According to DFT-HSE06, ZrO₂ in the polar orthorhombic Pca2_1 structure with La replacing 6.25% and Gd replacing 6.25% of the cations, charge-balanced by vacancies on 3.12% of the O sites (zero external stress, one Zr₂₈La₂Gd₂O₆₂ SQS supercell, one domain, index 1 for the long axis and 3 for the polar axis, pointing along P relative to fluorite) (remark: not checked against measurements; the polar phase is strongly distorted) has an elastic constant C11 of 311 GPa, an elastic constant C22 of 379 GPa, an elastic constant C33 of 377 GPa, an elastic constant C23 of 132 GPa, an elastic constant C13 of 98 GPa and an elastic constant C12 of 129 GPa.
At the DFT-HSE06 level, polar orthorhombic ZrO₂ (space group 29) with a cation-site Ti fraction of 12.5% (zero external stress, one Zr₂₈Ti₄O₆₄ SQS supercell, one domain, index 1 for the long axis and 3 for the polar axis, pointing along P relative to fluorite) (remark: not checked against measurements) shows an elastic constant C11 of 175 GPa, an elastic constant C22 of 359 GPa, an elastic constant C33 of 359 GPa, an elastic constant C23 of 104 GPa, an elastic constant C13 of 25 GPa and an elastic constant C12 of 59 GPa.
At the DFT-r2SCAN level, Hf₀.₅Zr₀.₅O₂ in the polar orthorhombic Pca2_1 structure with Gd replacing 3.12% and Sc replacing 3.12% of the cations, charge-balanced by vacancies on 1.56% of the O sites (zero external stress, one Hf₁₅Zr₁₅GdScO₆₃ SQS supercell, one domain, index 1 for the long axis and 3 for the polar axis, pointing along P relative to fluorite) (remark: not checked against measurements) shows an elastic constant C11 of 358 GPa, an elastic constant C22 of 387 GPa, an elastic constant C33 of 387 GPa, an elastic constant C23 of 126 GPa, an elastic constant C13 of 109 GPa and an elastic constant C12 of 140 GPa.
According to DFT-PBEsol, Hf₀.₅Zr₀.₅O₂ in the polar orthorhombic (Pca2₁) phase with anion-site N (6.25%) and compensating vacancies on 3.12% of the O sites (zero external stress, one Hf₁₆Zr₁₆O₅₈N₄ SQS supercell, one domain, index 1 for the long axis and 3 for the polar axis, pointing along P relative to fluorite) (remark: not checked against measurements) has an elastic constant C11 of 351 GPa, an elastic constant C22 of 407 GPa, an elastic constant C33 of 403 GPa, an elastic constant C23 of 139 GPa, an elastic constant C13 of 111 GPa and an elastic constant C12 of 142 GPa.
According to DFT-r2SCAN, wurtzite AlN with Mg on 12.5% of the cation sites and Ge on 12.5% of the cation sites (stress-free, one quasi-random Al36Mg6Ge6N48 cell, single domain) (remark: not checked against measurements) has an elastic constant C11 of 369 GPa, an elastic constant C12 of 129 GPa, an elastic constant C13 of 99 GPa, an elastic constant C33 of 348 GPa and an elastic constant C44 of 111 GPa.
At the r2SCAN+rVV10 level, Pca2₁ ZrO₂ with 6.25% Pr on cation sites, compensated by vacancies on 1.56% of O sites (zero external stress, one Zr₃₀Pr₂O₆₃ SQS supercell, one domain, index 1 for the long axis and 3 for the polar axis, pointing along P relative to fluorite) (remark: not checked against measurements) shows an elastic constant C11 of 345 GPa, an elastic constant C22 of 357 GPa, an elastic constant C33 of 352 GPa, an elastic constant C23 of 119 GPa, an elastic constant C13 of 107 GPa and an elastic constant C12 of 136 GPa.
According to r2SCAN+rVV10, wurtzite GaN with B on 8.33% of the cation sites ((0001) film at +2% biaxial strain, one quasi-random Ga44B4N48 cell, single domain) (remark: not checked against measurements) has an elastic constant C11 of 344 GPa, an elastic constant C12 of 108 GPa, an elastic constant C13 of 95 GPa, an elastic constant C33 of 381 GPa and an elastic constant C44 of 106 GPa.
According to DFT-r2SCAN, polar orthorhombic HfO₂ (space group 29) with a cation-site Ce fraction of 6.25% ((001) film with ε_xx = ε_yy = 0% in the film plane, one quasirandom Hf₃₀Ce₂O₆₄ supercell, monodomain, index 1 for the long axis, index 3 for the polarization direction relative to fluorite) (remark: not checked against measurements) has an elastic constant C11 of 370 GPa, an elastic constant C22 of 406 GPa, an elastic constant C33 of 399 GPa, an elastic constant C23 of 135 GPa, an elastic constant C13 of 111 GPa and an elastic constant C12 of 145 GPa.
According to DFT-PBEsol, Pca2_1 ZrO₂:Ge (6.25% of cation sites) with the dopants placed in successive adjacent cation planes perpendicular to the polar phase's c axis (fully relaxed (zero stress), Zr₃₀Ge₂O₆₄ supercell, single ferroelectric domain, Voigt axes 1 ∥ long lattice vector and 3 ∥ P counted from fluorite) (remark: not checked against measurements) has an elastic constant C11 of 308 GPa, an elastic constant C22 of 355 GPa, an elastic constant C33 of 371 GPa, an elastic constant C23 of 128 GPa, an elastic constant C13 of 102 GPa and an elastic constant C12 of 120 GPa.
According to r2SCAN+rVV10, Zn and Si co-doped wurtzite AlN (16.7% and 16.7% of cation sites, respectively) ((0001) monodomain film, in-plane biaxial strain -3%, a single quasi-random Al₃₂Zn₈Si₈N₄₈ configuration) (remark: not checked against measurements) has an elastic constant C11 of 443 GPa, an elastic constant C12 of 183 GPa, an elastic constant C13 of 116 GPa, an elastic constant C33 of 468 GPa and an elastic constant C44 of 100 GPa.
According to DFT (LDA), Mg and Zr co-doped wurtzite AlN (16.7% and 16.7% of cation sites, respectively) ((0001) monodomain film, in-plane biaxial strain +2%, a single quasi-random Al₃₂Mg₈Zr₈N₄₈ configuration) (remark: not checked against measurements) has an elastic constant C11 of 285 GPa, an elastic constant C12 of 133 GPa, an elastic constant C13 of 127 GPa, an elastic constant C33 of 166 GPa and an elastic constant C44 of 108 GPa.
At the r2SCAN+rVV10 level, wurtzite Al0.67Sc0.33N with Y on 8.33% of the cation sites ((0001) film at +3% biaxial strain, one quasi-random Al28Sc16Y4N48 cell, single domain) (remark: not checked against measurements) shows an elastic constant C11 of 259 GPa, an elastic constant C12 of 137 GPa, an elastic constant C13 of 129 GPa, an elastic constant C33 of 134 GPa and an elastic constant C44 of 119 GPa.
According to DFT (LDA), polar orthorhombic ZrO₂ (space group 29) with a cation-site Ti fraction of 12.5% ((111) film with ε_xx = ε_yy = -2% in the film plane, one quasirandom Zr₂₈Ti₄O₆₄ supercell, monodomain, index 1 for the long axis, index 3 for the polarization direction relative to fluorite) (remark: not checked against measurements) has an elastic constant C11 of 435 GPa, an elastic constant C22 of 398 GPa, an elastic constant C33 of 358 GPa, an elastic constant C23 of 133 GPa, an elastic constant C13 of 139 GPa and an elastic constant C12 of 188 GPa.
At the DFT-PBEsol level, Hf₀.₅Zr₀.₅O₂ in the polar orthorhombic Pca2_1 structure with La replacing 6.25% and Ge replacing 3.12% of the cations, charge-balanced by vacancies on 1.56% of the O sites (zero external stress, one Zr₁₅Hf₁₄La₂GeO₆₃ SQS supercell, one domain, index 1 for the long axis and 3 for the polar axis, pointing along P relative to fluorite) (remark: not checked against measurements) shows an elastic constant C11 of 317 GPa, an elastic constant C22 of 356 GPa, an elastic constant C33 of 356 GPa, an elastic constant C23 of 127 GPa, an elastic constant C13 of 113 GPa and an elastic constant C12 of 132 GPa.
According to DFT-r2SCAN, In-substituted wurtzite AlN (33.3% cation-site substitution) ((0001) monodomain film, in-plane biaxial strain +2%, a single quasi-random Al₃₂In₁₆N₄₈ configuration) (remark: not checked against measurements) has an elastic constant C11 of 297 GPa, an elastic constant C12 of 103 GPa, an elastic constant C13 of 98 GPa, an elastic constant C33 of 287 GPa and an elastic constant C44 of 94 GPa.
According to DFT-PBEsol, wurtzite AlN with In on 16.7% of the cation sites ((0001) film at -2% biaxial strain, one quasi-random Al40In8N48 cell, single domain) (remark: not checked against measurements) has an elastic constant C11 of 370 GPa, an elastic constant C12 of 156 GPa, an elastic constant C13 of 109 GPa, an elastic constant C33 of 387 GPa and an elastic constant C44 of 88 GPa.